Calculations on LaScAl$_{2}$O$_{6}$ [Imm2] (+0.5% uniaxial deformation along [001]) with PBE yield a mean atomic volume of 10.6 A^3/atom.